CsO3 (P21/c), (010) surface, 9.0 Å film / DFT-PBEsol (remark: doubtful: the cell's symmetry or starting geometry may have kept it from a lower structure) / work function: 3.8 eV
CoAuSn$_4$, film, in (10-10) orientation,, ~8 Å thick ({211} of the parent cubic lattice), outermost Sn replaced by Bi / DFT-r2SCAN (remark: doubtful: a label or description may not fit the structure that was computed) / work function: 4.3 eV
SrMgNiGa (R3m), (11-20) surface, 4.2 Å film / MS-PBEl / work function: 3.2 eV
AgCu$_3$ (P4/nmm), (100)-oriented surface, 8.2 Å thick film / DFT-PBEsol / work function: 4.5 eV
Sr$_2$In$_3$Bi$_2$ (C2/m), (110)-oriented surface, 14.2 Å thick film / N12 / work function: 2.9 eV
LaIrAl3 (I4mm), (100) surface, 6.4 Å film / vdW-DF-C09 / work function: 3.5 eV
WMoGe2Si2 (Amm2), (010) surface, 6.9 Å film / r2SCAN+SOC / work function: 4.3 eV
Mg$_4$ZnSn$_3$ (P4/mmm), (110)-oriented surface, 4.5 Å thick film / DFT-r2SCAN (remark: doubtful) / work function: 3.9 eV